Calculated properties

Calculations on an isolated slab with 8 metal-atom layers built from bulk P21/c ZrO2 in the (110) orientation (with 1 × (O replaced by 2 F) on each face per 39 Å² cell) with PBEsol on r²SCAN+rVV10 geometries (remark: not checked against measurements) yield a surface energy (mean of both faces, relative to the crystal and free HF and H2O at 0 K) of 0.31 J/m², an energy relative to the bulk monoclinic (P21/c) phase and free HF and H2O at 0 K of 94.1 meV per cation, an energy change from the bare film (per O replaced by 2 F, taking up HF and giving off H2O, negative if favorable) of -2.549 eV and a magnitude of the difference between its faces' vacuum levels of 0.00 eV.